Simulation summary

- an adlayer of CO on Si-terminated C54-TiSi2(111), 1.36 nm² cell: r²SCAN+rVV10//rev-vdW-DF2 (remark: not checked against measurements) integral adsorption energy per adsorbate at 0.7 nm⁻² (negative if bound) -1.37 eV, integral adsorption energy per adsorbate at 2.2 nm⁻² (negative if bound) -1.33 eV, integral adsorption energy per adsorbate at 4.4 nm⁻² (negative if bound) -1.23 eV, integral adsorption energy per adsorbate at 6.6 nm⁻² (negative if bound) -0.99 eV
- neutral Be atom interacting with a neutral Hg atom in vacuum, collision treated classically, repulsive wall only, lowest state found, as a function of relative translational energy: scalar-relativistic PBE0 (remark: not checked against measurements) MTCS at 100 eV 2.63 Å², MTCS at 300 eV 1.47 Å², MTCS at 1000 eV 0.671 Å², MTCS at 3000 eV 0.295 Å²